DFT results

Crystal	Symmetry	Functional	Remark	Result
V10CrMo	C2/m	HSE12s	doubtful: it relaxed to a cell whose proportions differ from the given one's by over 8%	density of states within about 0.4 eV of the Fermi energy 0.826 states/eV per atom
Co2PtNi5	I4/mmm	HSE	doubtful: the cell isn't fully relaxed	density of states within about 0.4 eV of the Fermi energy 0.287 states/eV per atom; spin polarization near EF -39.75 %; highest Γ-point phonon frequency of the simulation cell 288.9 cm-1; largest atomic spin magnetic moment 2.415 μB; mixing enthalpy with respect to Pm-3m Ni3Co and Pm-3m Pt3Co -49.81 meV atom⁻¹
BiCs2F6	P-3m1	DFT-LDA	doubtful: the average over energy may be far from the value at the Fermi level itself, and can even change the other way	density of states within about 0.4 eV of the Fermi energy 0.303 states/eV per atom
ScSeO	Cmce	r2SCAN-L	-	density of states within about 0.4 eV of the Fermi energy 0.185 states/eV per atom
La6Sb3Se2S	C2/m	r2SCAN+SOC	-	density of states within about 0.4 eV of the Fermi energy 0.452 states/eV per atom
NbAu2Ga	Cmmm	DFT-LDA	-	density of states within about 0.4 eV of the Fermi energy 0.554 states/eV per atom
Ce2FeCo3P4	C222	GGA-PBEsol	-	density of states within about 0.4 eV of the Fermi energy 1.367 states/eV per atom; spin polarization near EF 3.78 %; isotropic shear modulus μ (Hill approximation) 83.98 GPa; Hill-averaged Young's modulus 207.5 GPa; highest Γ-point phonon frequency of the simulation cell 378.1 cm-1; largest atomic spin magnetic moment 0.651 μB
TaCo2Ga	I4/mmm	DFT-LDA	-	density of states within about 0.4 eV of the Fermi energy 0.765 states/eV per atom; spin polarization near EF -8.53 %; largest atomic spin magnetic moment 0.761 μB